Simulation summary

compound	system	functional	remark	forward reaction barrier from the adsorbed state [eV]	energy of the transition state above the separated reactants [eV]	maximum uphill energy along the full pathway through desorption, from any state to any later one [eV]
α-cristobalite SiO2(101) with 4.9 Q3 silanols (single Si-OH) per nm²	reaction O-Co(C5H5)* + HCOOH → O-Co(O2CH)* + CpH (co-reactant's ligand exchange; following O-H* + CoCp2 → O-Co(C5H5)* + CpH; the grafted Co is bonded to one O and one OH of the surface), 1.63 nm² cell	HSE06-D3(BJ)//r2SCAN+rVV10	r2SCAN+rVV10 missed its lab check on barriers; a lower path may exist; a spin crossing wasn't calculated; its electronic state is in doubt; the reference surface isn't in its lowest form	0.43	-0.37	0.43